Simulation summary

With rev-vdW-DF2, we obtain for the reaction Ti(N(CH3)2)2Cl2* + H* → Ti(N(CH3)2)2Cl* + HCl* on Si-terminated C54-TiSi2(111) a length of the breaking Ti-Cl bond in the transition state of 3.54 Å, a length of the forming Cl-H bond in the transition state of 1.36 Å, an imaginary frequency of the transition state (magnitude, rigid slab) of 71 cm-1, a q_ads(TS), net Bader charge of -0.70 e and a zero-point energy correction to the forward activation energy of -0.05 eV.
With rev-vdW-DF2, we obtain for Ti(N(CH₃)₂)2Cl₂ + AlH₂ → Ti(N(CH₃)₂)2Cl + AlH₂Cl (all species adsorbed on Al₃Ti(110), Al termination) a length of the breaking Ti-Cl bond in the transition state of 3.40 Å, a length of the forming Cl-Al bond in the transition state of 3.81 Å, an imaginary frequency of the transition state (magnitude, rigid slab) of 85 cm-1, a q_ads(TS), net Bader charge of -2.49 e and a zero-point energy correction to the forward activation energy of -0.02 eV.
With rev-vdW-DF2, we obtain for the reaction of adsorbed Ti(CH₃)Cl₃ with adsorbed AlCl₂ to give adsorbed Ti(CH₃)Cl₂ and adsorbed AlCl₃ on Al-terminated γ-TiAl(110) a length of the breaking Ti-Cl bond in the transition state of 3.20 Å, a length of the forming Cl-Al bond in the transition state of 2.32 Å, an imaginary frequency of the transition state (magnitude, rigid slab) of 40 cm-1, a q_ads(TS), net Bader charge of -2.29 e and a zero-point energy correction to the forward activation energy of -0.02 eV.
Calculations on the reaction Ti(N(CH3)2)Cl2* → Ti(N(CH3)2)Cl* + Cl* on N/Ti-terminated TiN(100) with rev-vdW-DF2 yield a length of the breaking Ti-Cl bond in the transition state of 3.58 Å, an imaginary frequency of the transition state (magnitude, rigid slab) of 57 cm-1, a q_ads(TS), net Bader charge of -0.65 e and a zero-point energy correction to the forward activation energy of -0.03 eV.